DFT results

- (Ca, Si) co-doped layered hexagonal AlN with 16.7% Ca and 16.7% Si on the cation sites, layers held flat, clamped to the wurtzite phase's (0001) plane at +3% biaxial strain, one quasi-random Al32Ca8Si8N48 cell: r2SCAN (remark: not checked against measurements) a-axis length 3.281 angstrom, cell length c 4.457 angstrom
- Y-doped rocksalt Zn₀.₆₇Mg₀.₃₃O with Y on 12.5% of cation sites and charge-compensating cation vacancies on 6.25%, stress-free, one quasi-random Zn23Mg16Y6O48 cell: r2SCAN+rVV10 (remark: not checked against measurements) a-axis length 4.326 angstrom
- Ga-doped rocksalt ZnO with Ga on 4.17% of cation sites and charge-compensating cation vacancies on 2.08%, stress-free, one quasi-random Zn45Ga2O48 cell: r2SCAN a-axis length 4.262 angstrom
- layered hexagonal (held flat) AlN with Y on 8.33% of the cation sites, clamped to the wurtzite phase's (0001) plane at 0% biaxial strain, one quasi-random Al44Y4N48 cell: r2SCAN (remark: not checked against measurements) a-axis length 3.170 angstrom, cell length c 4.540 angstrom
- TiO₂:Ga (rutile, 2 Ga_Ti + 1 V_O in 8 f.u.), lowest arrangement found, (101) film clamped to the lattice of IrO2, space group P1, the ideal rutile cell's axes: r2SCAN+rVV10 (remark: not checked against measurements; for one orientation of the dopants; the film keeps a shear from its dopants' order) unit-cell dimension a 4.620 angstrom, cell length b 4.475 angstrom, unit-cell dimension c 2.985 angstrom
- zb-GaN:Ca,Ge with Ca on 4.17% and Ge on 4.17% of cation sites, stress-free, one quasi-random Ga44Ca2Ge2N48 cell: LDA (remark: not checked against measurements) a-axis length 4.483 angstrom
- layered hexagonal AlN with its layers held flat and P on 8.33% of the anion sites, stress-free, Al48P4N44 cell: r2SCAN (remark: not checked against measurements) a-axis length 3.337 angstrom, cell length c 4.355 angstrom
- Be-doped zincblende AlN (18.8% cation substitution) with charge-compensating vacancies on 6.25% of the N sites, stress-free, one quasi-random Al39Be9N45 cell: LDA (remark: not checked against measurements) a-axis length 4.303 angstrom
- polar orthorhombic (Pca21) Hf0.25Zr0.75O2 with Al on 6.25% of the cation sites and compensating vacancies on 1.56% of the O sites, stress-free, one quasi-random Zr23Hf7Al2O63 cell: r2SCAN+rVV10 (remark: not checked against measurements) a-axis length 5.249 angstrom, b-axis length 5.032 angstrom, cell length c 5.062 angstrom
- (Li, Hf) co-doped layered hexagonal AlN with 2.08% Li and 4.17% Hf on the cation sites, layers held flat, stress-free, one quasi-random Al45Hf2LiN48 cell: r2SCAN (remark: not checked against measurements) a-axis length 3.315 angstrom, cell length c 4.176 angstrom
- Al-doped rocksalt ZnO with Al on 8.33% of cation sites and charge-compensating cation vacancies on 4.17%, stress-free, one quasi-random Zn42Al4O48 cell: PBEsol a-axis length 4.241 angstrom
- layered hexagonal (held flat) GaN with Mg on 8.33% of the cation sites and Ti on 8.33% of the cation sites, clamped to the wurtzite phase's (0001) plane at 0% biaxial strain, one quasi-random Ga40Mg4Ti4N48 cell: r2SCAN+rVV10 (remark: not checked against measurements) a-axis length 3.204 angstrom, cell length c 4.904 angstrom